Calculated properties

| Crystal | Space group | System | Theory | Remark | Surface energy γ [J/m^2] |
|---|---|---|---|---|---|
| CTe$_{2}$ (carbon ditelluride) | Cmce | (110) face | r2SCAN+rVV10 | - | 0.16 |
| HgZn$_{2}$Be$_{7}$Te$_{10}$ | P-4m2 | (201) face | r2SCAN+rVV10 | may be polar | 0.53 |